First-principles data

| formula | symmetry | method | computed band gap [eV] |
|---|---|---|---|
| rhombohedral PtCo₂Ni₂Al₅ | R3m | HSE06 | 0.0 |